We ran r2SCAN on a neutral vacancy on the Sr sublattice in Sr₂AlNbO₆ in #87 (40-atom supercell, elemental reference states) (remark: doubtful: it includes the strain energy of another functional's geometry) and found that its defect formation enthalpy ΔH_f is 9.34 eV.
When a film with its surfaces parallel to the (001) planes of Rh₄Pd (film thickness ~14 Å, {110}-oriented with respect to the parent cubic axes, Co in place of the outermost Rh) is calculated with r2SCAN (remark: doubtful), the electron work function is 4.45 eV.
When a Hf atom occupying a La lattice site in Mg₆La₂Si₃ in #157 (1 of 12 replaced) is calculated with PBEsol, the average DOS within approximately ±0.4 eV of the Fermi level is 0.247 states/eV per atom.
We ran PET-OMat-S (machine-learned potential) on In₃P₂As in #186 and found that its lowest optical-branch frequency at the BZ center (negative for an imaginary mode) is 29.92 cm-1.
We ran r2SCAN on MoRh₂Co in #38 and found that its average DOS within approximately ±0.4 eV of the Fermi level is 0.630 states/eV per atom, its spin polarisation in the vicinity of the Fermi level is 3.75 % and its highest spin magnetic moment among all atomic sites is 1.615 Bohr magnetons.
When a neutral vacancy on the O sublattice (site 1 of 4) in σ-Ni₂P₂O₇ (44-atom supercell) is calculated with r2SCAN (remark: not the ground state), the total spin magnetic moment of the cell is 16 Bohr magnetons and the highest spin magnetic moment among all atomic sites is 1.732 Bohr magnetons.
When a Sb atom occupying a Bi lattice site in GeBiTe₃ in #162 (1 of 6 replaced) is calculated with HSE06+D3(BJ) (remark: doubtful: it includes the strain energy of another functional's geometry), the energy of substitution is 0.43 eV.
When a film with its surfaces parallel to the (001) planes of ThN (with a thickness of about 13 Å) is calculated with HISS, the electron work function is 1.72 eV.